Simulation summary

Compound; Space group; Case; Functional; Remark; Result
silicon-I; -; pair made of substitutional Sn and substitutional Au (Sn(Si)–Au(Si)), N↑ − N↓ equivalent to 2 μB at q = +1 and 1 μB at q = 0; r2SCAN; "the spin is unsure; a lower electronic state was found; such values missed their lab check"; "relaxation energy (charge +1, from the geometry of charge 0) 0.11 eV; Huang Rhys factor (charge +1, from the geometry of charge 0) 7.6; effective phonon energy (charge +1, along the +1/0 configuration coordinate) 15 meV; relaxation energy (charge 0, from the geometry of charge +1) 0.09 eV; Huang Rhys factor (charge 0, from the geometry of charge +1) 6.3; effective phonon energy (charge 0, along the +1/0 configuration coordinate) 15 meV"
beta-silicon nitride; -; pair made of a vacancy on the N sublattice and C substituting for N (V(N)–C(N)), first N site 3-coordinate by Si, mean 1.74 Å, second N site 3-coordinate by Si, mean 1.74 Å, spin-only moments 0 μB (charge -2) and 1 μB (charge -3); r2SCAN; "the pair isn't bound at some charges; such values missed their lab check"; "relaxation energy (charge -2, from the geometry of charge -3) 0.88 eV; Huang Rhys factor (charge -2, from the geometry of charge -3) 14; effective phonon energy (charge -2, along the -2/-3 configuration coordinate) 54 meV; relaxation energy (charge -3, from the geometry of charge -2) 0.77 eV; Huang Rhys factor (charge -3, from the geometry of charge -2) 13; effective phonon energy (charge -3, along the -2/-3 configuration coordinate) 50 meV"
bixbyite In2O3; Ia-3; Zn on In's site, on the In site with 6 O neighbours at a mean 2.19 Å, net spin 2 μB at charge +1 and 1 μB at charge 0; r2SCAN; "the same atoms are lower as another defect; from an extrapolated curve; such values missed their lab check"; "relaxation energy (charge +1, from the geometry of charge 0) 0.31 eV; Huang Rhys factor (charge +1, from the geometry of charge 0) 6.3"
corundum (alumina); -; pair made of interstitial H and C substituting for O (H(i)–C(O)), total spin moment of 0 μB in the +3 charge state and 1 μB in the +2 charge state, with a metastable structure in the +2 charge state; HSE06; "it has rearranged away from the named sites; one charge is never the lowest (negative U); such values missed their lab check"; "relaxation energy (charge +3, from the geometry of charge +2) 3.05 eV; relaxation energy (charge +2, from the geometry of charge +3) 4.10 eV"
4H-silicon carbide; -; pair made of interstitial H and P substituting for Si (H(i)–P(Si)), at a hexagonal (h) Si lattice site, total spin moment 1 μB in the +1 charge state and 0 μB in the 0 charge state, a metastable rather than ground state in the +1 charge state; r2SCAN; "one charge is never the lowest (negative U); from an extrapolated curve; such values missed their lab check"; "relaxation energy (charge +1, from the geometry of charge 0) 0.66 eV; Huang Rhys factor (charge +1, from the geometry of charge 0) 11"
wurtzite aluminum nitride; P63mc; pair made of interstitial H and Mg substituting for Al (H(i)–Mg(Al)), N↑ − N↓ equivalent to 1 μB at q = +1 and 0 μB at q = 0; r2SCAN; "one charge would lose its carrier to a band; from an extrapolated curve; such values missed their lab check"; "relaxation energy (charge +1, from the geometry of charge 0) 0.29 eV; Huang Rhys factor (charge +1, from the geometry of charge 0) 3.9"
monoclinic HfO2; P21/c; Si on Hf's site next to W on Hf's site, net spin 2 μB at charge -2 and 1 μB at charge -3, in a metastable form at charge -2; r2SCAN; "the pair isn't bound at some charges; one charge would lose its carrier to a band; such values missed their lab check"; "relaxation energy (charge -2, from the geometry of charge -3) 0.73 eV; Huang Rhys factor (charge -2, from the geometry of charge -3) 17; effective phonon energy (charge -2, along the -2/-3 configuration coordinate) 32 meV; effective phonon energy (charge -3, along the -2/-3 configuration coordinate) 28 meV"
cubic Y2O3; Ia-3; Cl on O's site, net spin 1 μB at charge 0 and 2 μB at charge -1; HSE06; "from an extrapolated curve; such values missed their lab check"; "relaxation energy (charge -1, from the geometry of charge 0) 1.18 eV; Huang Rhys factor (charge -1, from the geometry of charge 0) 31"